Simulation summary

We ran r2SCAN meta-GGA on La$_2$MgGe$_3$ (space group Pnma) and found that its electric field gradient V$_{zz}$ at Mg is -0.81 ×10²¹ V/m², its Mg quadrupolar asymmetry parameter η$_Q$ is 0.99, its magnitude of C$_Q$(Mg) is 3.89 MHz and its max. NQR freq. (Mg) is 1.03 MHz.